With r2SCAN meta-GGA, we obtain for ZrCuGa(11$\bar{2}$0) surface (P$\bar{6}$m2, #187) (10.4 Å film) a surface energy σ of 2.04 J/m².
Calculations on Ca$_2$CdSb$_2$(010) surface (Cmc2$_1$, #36) (8.6 Å film) with HSE12+SOC yield a theoretical band-gap energy of 1.09 eV.
With DFT (PBEsol), we obtain for a (010) thin film of CaInBr$_3$ (about 14 Å thick) a unit-cell edge length a of 4.202 angstrom, a cell length b of 10.71 angstrom, an average nearest-neighbor distance of 2.898 angstrom and a z$_{max}$ − z$_{min}$ of the atomic positions of 12.71 angstrom.
Calculations on CuRu$_4$Ni$_3$ (P2/m, #10) with DFT (PBEsol) yield a N(E) within ~0.4 eV of E$_F$ of 1.301 states/eV per atom.
Calculations on neutral In on the Ir site (In$_{Ir}$) in Ir$_2$Ni$_4$In$_2$C (P4/mmm, #123) (36-atom cell, from the pure elements) with MS-PBEl (remark: doubtful: it includes the strain energy of another functional's geometry) yield an E$_{form}$ of 1.41 eV.
Calculations on Ca$_2$MoO$_5$(100) surface (C2, #5) (8.6 Å film) with r2SCAN meta-GGA yield a surface energy σ of 1.05 J/m².
Calculations on Ge-site In (In_{Ge}) in tetragonal BeAg2GeS4 (I-4) (substituted fraction x = 1/4) with HSE06 hybrid DFT yield a theoretical largest E$_g$ near the Fermi energy of 2.480 eV and a theoretical electronic gap between occupied and empty levels of 0.000 eV.
With r2SCAN meta-GGA, we obtain for AgH$_3$NBr(010) surface (P2$_1$/m, #11) (8.9 Å film) a theoretical min. direct gap of 2.842 eV.
Calculations on an Au-for-Pt substitution (Au$_{Pt}$) in TiTaPtAl$_3$ (Amm2, #38) (1 in 6) with r²SCAN+rVV10 yield a substitutional energy of 0.97 eV.
With HSE12, we obtain for Ba$_2$MgAl$_2$As$_4$(010) surface (C2/m, #12) (8.1 Å film) a conduction band minimum below the vacuum level of 2.87 eV.
With r²SCAN+rVV10, we obtain for trigonal GeSb$_4$Te$_7$ a unit-cell edge length a of 4.269 angstrom and a lattice parameter c of 24.15 angstrom. Experimentally, it has a = 4.21, c = 23.65 Å (hexagonal).
With r²SCAN-L, we obtain for Ta substituting for V (site 1 of 3) in TiV3O8 (P1) (1 in 9) a N(E) within ~0.4 eV of E$_F$ of 0.269 states/eV per atom, a spin polarization near the Fermi level of 98.32 %, a net μ$_{spin}$ per cell of 9 μ_B and a largest on-site spin moment of 1.296 μ_B.
With HSE06 hybrid DFT, we obtain for Ta$_5$Nb$_2$ (I4/mmm, #139) (remark: doubtful: it includes the strain energy of another functional's geometry) an E$_f$ of -0.01 eV atom⁻¹.
With r2SCAN meta-GGA, we obtain for CuAgSnS$_2$Se (P2$_1$, #4) a cell volume per atom of 23.2 A^3/atom.
Calculations on Cs$_2$SnHg$_2$Te$_4$(010) surface (C2/m, #12) (9.4 Å film) with r2SCAN meta-GGA yield a conduction band minimum below the vacuum level of 2.98 eV.
Calculations on neutral Si on the Ge site (Si$_{Ge}$) (site 1 of 2) in GeSi$_5$ (R3, #146) (48-atom cell) with r2SCAN meta-GGA yield an average outward displacement of the defect's nearest neighbors of -0.034 angstrom and a maximum displacement of a host atom from its unrelaxed position of 0.034 angstrom.
With DFT-LDA, we obtain for TaPt(110) surface (P4/nmm, #129) (11.8 Å film) a vacuum work function of 4.70 eV.
Calculations on tetragonal BaO$_2$(100) surface (20.8 Å film) with DFT (PBEsol) yield an ionization potential of 3.56 eV.
Calculations on a Ga-for-Al substitution (Ga$_{Al}$) in Cu2Sb-type MnAlGe (1 in 8) with DFT (PBEsol) yield a substitutional energy of 0.23 eV.
With r2SCAN meta-GGA, we obtain for Sr$_3$HfFe$_2$O$_9$ (P$\bar{3}$m1, #164) a largest on-site spin moment of 3.363 μ_B.
With HSE06 hybrid DFT, we obtain for V$_6$Au(10$\bar{1}$0) surface (R$\bar{3}$, #148) (6.4 Å film) a N(E) within ~0.2 eV of E$_F$ of 0.714 states/eV per atom.
With HISS, we obtain for LaY$_4$Au$_5$(110) surface (P4/mmm, #123) (10.0 Å film) (remark: doubtful: it includes the strain energy of another functional's geometry) a surface energy σ of 1.01 J/m².
Calculations on the copper mercury tin telluride Cu2HgSnTe4 (Fmm2) with SG4 yield a cell volume per atom of 29.4 A^3/atom.
Calculations on a Zn-for-Ag substitution (Zn$_{Ag}$) in AgCuIn$_2$Te$_4$ (I$\bar{4}$2m, #121) (1 in 4) with r2SCAN meta-GGA yield a theoretical electronic gap between occupied and empty levels of 0.000 eV.
With HSE06 hybrid DFT, we obtain for a neutral native Ge interstitial (Ge$_{i}$) in BaGa$_2$Ge$_2$ (Cmcm, #63) (30-atom cell) a N(E) within ~0.4 eV of E$_F$ of 0.168 states/eV per atom.
With r2SCAN meta-GGA, we obtain for Cr$_3$W$_3$Pt$_2$ (R32, #155) a magnetic moment per atom of 0.53 μ_B/atom.
Calculations on AcCuTeO$_6$(11$\bar{2}$0) surface (P312, #149) (5.2 Å film) with r2SCAN meta-GGA yield a largest on-site spin moment of 0.000 μ_B.
Calculations on a Si-for-In substitution (Si$_{In}$) in Mg$_2$AgInSe$_4$ (I$\bar{4}$2m, #121) (1 in 5) with DFT (PBEsol) yield a theoretical largest E$_g$ near the Fermi energy of 1.091 eV and a theoretical electronic gap between occupied and empty levels of 0.000 eV.
With OFR2, we obtain for Pd$_2$Se$_3$ (R$\bar{3}$c, #167) a N(E) within ~0.4 eV of E$_F$ of 0.501 states/eV per atom.
With r2SCAN meta-GGA, we obtain for Li$_2$RaGeSe$_4$ (I$\bar{4}$2m, #121) an average electron effective mass of 0.42 m₀.
With HSE06 hybrid DFT, we obtain for La$_2$NiGa$_6$(111) surface (Fm$\bar{3}$m, #225) (10.2 Å film) a theoretical band-gap energy of 0.00 eV.
With r2SCAN meta-GGA, we obtain for a neutral missing Pt atom (v$_{Pt}$) (site 3 of 4) in TiPt$_9$Cu$_2$ (P4/mmm, #123) (48-atom cell) a N(E) within ~0.4 eV of E$_F$ of 0.833 states/eV per atom.